Calculated properties

Crystal & Space group & System & Method & Remark & Result \\
\hline
ScIrBi & F-43m & (110) surface, 4.5 Å film & DFT-LDA & - & surface energy 1.29 J/m^2 \\
AgLaZn$_{2}$ & No. 62 & - & SOGGA & - & density of electronic states g(E) within roughly 0.4 eV on either side of the Fermi level 0.704 states/eV per atom \\
CuNi$_{7}$Pt & No. 42 & - & r²SCAN & - & density of electronic states g(E) within roughly 0.4 eV on either side of the Fermi level 1.153 states/eV per atom; spin polarization near E$_{F}$ -73.32 %; largest local spin magnetic moment μ$_{spin}$ 0.765 Bohr magnetons; mixing enthalpy with respect to I4/mmm Ni$_{8}$Cu and I4/mmm Pt$_{8}$Cu -28.43 meV atom⁻¹ \\
Sr2Rh3Sb4 & Fmmm & (110) surface, 10.3 Å film & r²SCAN & - & surface energy 0.88 J/m^2 \\
GeSbY$_{2}$ & No. 63 & (001) slab, 4.1 Å film & HSE & doubtful: it includes the strain energy of another functional's geometry & surface energy 0.95 J/m^2 \\
Cd$_{3}$S$_{4}$Se$_{2}$Zn$_{3}$ & No. 5 & (100) slab, 6.0 Å film & r²SCAN & - & surface energy 0.45 J/m^2 \\
Cd$_{2}$MgSSe$_{2}$ & No. 44 & (010) slab, 12.6 Å film & HSE & - & IP 6.61 eV \\
β-iron disilicide & - & - & PBEsol+DMFT & - & largest screened d-shell local moment in the paramagnetic phase 0.062 Bohr magnetons; maximum instantaneous local moment of a d shell 1.554 Bohr magnetons \\
ordered BaCd$_{0.5}$Zn$_{0.5}$OS & No. 156 & (11$\bar{2}$0) slab, 10.2 Å film & r2SCAN+rVV10 & - & conduction band minimum below the vacuum level 1.97 eV \\
Au3SnSb2 & I4/mmm & (100) surface, 6.0 Å film & HSE & - & computed band gap 0.00 eV \\
B$_{3}$CMo$_{4}$Ta$_{2}$ & No. 38 & - & r²SCAN & - & ΔH$_{f}$ -0.29 eV per atom \\
AuBa$_{3}$ & No. 166 & - & r²SCAN & - & cell parameter a 4.706 Å; c lattice constant 34.48 Å; D$_{calc}$ 4.587 g cm⁻³; mean nearest-neighbour (NN) spacing 3.623 Å; minimum interatomic distance 3.262 Å \\